Computed values

ordered Ga₁.₅Al₀.₅NP (No. 8) by PET-MAD-S 1.6 (machine-learned potential) => bulk modulus K 112 GPa
Ba₂LaSbO₆ (No. 148) by HSE06@PBE (remark: doubtful: the k-points may have missed a band edge, or a crossing of bands) => theoretical electronic band gap 5.9 eV
NiGeAs (No. 216) by MACE-MPA-0 (machine-learned potential) => volume 17 Å³/atom
D022 NbAl3 (I4/mmm) by PET-MAD-S 1.6 (machine-learned potential) (remark: without LO-TO splitting) => maximum zone-center phonon frequency (no LO-TO splitting) 348 cm-1
ordered Si₀.₇₅Ge₀.₂₅O₂ (No. 5) by DFT-PBEsol => unit-cell parameter a 7.080 Å, lattice parameter b 7.072 Å, unit-cell parameter c 6.972 Å, crystallographic density D_x 2.710 g/cm3, average nearest-neighbor distance ⟨d_NN⟩ 1.644 Å, β (conventional cell) 90.28 degrees
bcc rubidium by AM05 => bulk modulus K 3 GPa [experiment: bulk modulus 2.6 GPa (cubic, 298 K)]
ordered Ge₀.₅Si₀.₅C (No. 160) by LAK => volume 11 Å³/atom
Ti2Ta2VN5 (I4mm) by RPBE (remark: doubtful: it includes the strain energy of another functional's geometry) => formation energy per atom -1.1 eV atom⁻¹